Task: estimate the PBEsol on r2SCAN geometries result for vanadium diffusion via vacancies in ScAl in Pm-3m, #221 (replacing scandium, with a scandium-site vacancy as its partner) (remark: not checked against measurements; the whole cell distorts, so it may depend on the cell's size; an upper bound; activation energies built on it missed their lab check).
Answer: barrier to long-range 3D migration 1.58 eV and E_saddle,max (solute hops) − E_min (solute–vacancy pair) 1.54 eV

Q: What does RPBE give for diffusion of the pair of substitutional P and a vacancy on Rh sites along the Σ5 (310)[001] symmetric tilt grain boundary in CsCl-type RhAl (remark: not checked against measurements; a path might leave an antisite behind)?
A: The migration barrier along [1-30] is 3.90 eV, the migration barrier along the easiest direction, referenced to bulk is -1.33 eV and the migration barrier in the easiest direction minus the bulk's, plus the segregation energy is -3.78 eV.

Q: What does DFT (PBEsol) give for in-plane migration of the substitutional Ti plus Al-site vacancy pair along the Σ3 (112)[1-10] symmetric tilt boundary of IrAl with the CsCl structure (remark: not checked against measurements)?
A: The migration barrier along [1-10] is 2.82 eV, the migration barrier along [11-1] is 3.74 eV, the migration barrier along the easiest direction, referenced to bulk is -0.77 eV and the migration barrier in the easiest direction minus the bulk's, plus the segregation energy is -0.75 eV.

Q: What does RPBE give for vacancy-mediated vanadium diffusion on the Ta sublattice in bcc Ta (path: the lowest for long-range travel)?
A: The barrier height for migration is 0.90 eV.

Task: estimate the optB86b-vdW on r2SCAN geometries result for Zn diffusion via vacancies in Ti2AlN in P6_3/mmc, #194 (replacing aluminum, with an aluminum-site vacancy as its partner) (remark: not checked against measurements; activation energies built on it missed their lab check).
Answer: migration barrier within the (001) plane 0.70 eV and E_saddle,max (solute hops) − E_min (solute–vacancy pair) 0.64 eV

Task: estimate the DFT (PBEsol) result for Cu diffusing interstitially in fluorite CaF2 (path: the lowest for long-range travel, charge +2) (remark: not checked against measurements).
Answer: barrier height for migration 1.91 eV

Task: estimate the optB86b-vdW on r2SCAN geometries result for La diffusion via vacancies in Hf in P6_3/mmc, #194 (replacing hafnium, with a hafnium-site vacancy as its partner) (remark: not checked against measurements).
Answer: barrier to long-range 3D migration 1.11 eV, E_saddle,max (solute hops) − E_min (solute–vacancy pair) 0.08 eV and Eb(solute–vacancy), with Eb > 0 for attraction 0.48 eV

Task: estimate the optB86b-vdW on r2SCAN geometries result for Zn diffusion via vacancies in OsAl in Pm-3m, #221 (replacing osmium, with an osmium-site vacancy as its partner) (remark: not checked against measurements; an upper bound; activation energies built on it missed their lab check).
Answer: barrier to long-range 3D migration 2.95 eV and E_saddle,max (solute hops) − E_min (solute–vacancy pair) 1.97 eV

Q: What does optB86b-vdW on r2SCAN geometries give for Li diffusion via vacancies in TaN in P-62m, #189 (replacing tantalum, with a tantalum-site vacancy as its partner) (remark: not checked against measurements; a structure wasn't relaxed in its final electronic state; activation energies built on it missed their lab check)?
A: The migration barrier within the (001) plane is 4.06 eV, the upper-bound activation energy for migration in three dimensions is 4.52 eV and the E_saddle,max (solute hops) − E_min (solute–vacancy pair) is 1.28 eV.

Q: What does r2SCAN meta-GGA give for Ga diffusion via vacancies in Ta2N in P-31m, #162 (replacing tantalum, with a tantalum-site vacancy as its partner) (remark: not checked against measurements; activation energies built on it missed their lab check)?
A: The migration barrier within the (001) plane is 3.89 eV, the upper-bound activation energy for migration in three dimensions is 4.10 eV and the E_saddle,max (solute hops) − E_min (solute–vacancy pair) is 3.46 eV.

Task: estimate the RPBE on r2SCAN geometries result for Ir migration by the vacancy mechanism in MoSi2 in I4/mmm (starting from Ir on Si's site and a vacancy of Si, whose lowest pair has Ir moved to Mo's site) (remark: not checked against measurements; an upper bound; activation energies built on it missed their lab check).
Answer: migration barrier within the (001) plane 1.18 eV and upper-bound activation energy for migration in three dimensions 3.33 eV

Task: estimate the r2SCAN meta-GGA result for diffusion of the interstitial C along the Σ3 (112)[1-10] symmetric tilt grain boundary in L12 Al3Sc (remark: not checked against measurements).
Answer: migration barrier along [1-10] 1.34 eV, migration barrier along [11-1] 2.05 eV, migration barrier along the easiest direction, referenced to bulk -0.63 eV and migration barrier in the easiest direction minus the bulk's, plus the segregation energy -1.42 eV

Q: What does r2SCAN meta-GGA give for Be diffusing interstitially in Nb in Im-3m, #229 (remark: not checked against measurements; activation energies built on it missed their lab check)?
A: The barrier to long-range 3D migration is 0.21 eV.

Task: estimate the PBEsol on r2SCAN geometries result for Sb diffusion via vacancies in RuSi in Pm-3m, #221 (replacing silicon, with a silicon-site vacancy as its partner) (remark: not checked against measurements; activation energies built on it missed their lab check).
Answer: barrier to long-range 3D migration 2.78 eV and E_saddle,max (solute hops) − E_min (solute–vacancy pair) 2.78 eV

Q: What does RPBE give for diffusion of the pair of substitutional Mo and a vacancy on Ti sites along the (011) twin boundary in C54 TiSi2 (axes labelled shortest to longest as a, b, c) (remark: not checked against measurements; a path might leave an antisite behind)?
A: The migration barrier along [100] is 4.68 eV, the migration barrier along the easiest direction, referenced to bulk is -0.73 eV and the migration barrier in the easiest direction minus the bulk's, plus the segregation energy is -1.06 eV.

Q: What does RPBE give for diffusion of the pair of substitutional Cl and a vacancy on Cu sites in bulk θ-CuAl2 (remark: not checked against measurements; the defect's lowest form includes an antisite, and might come apart; a path might leave an antisite behind)?
A: The migration energy (Em) is 1.17 eV.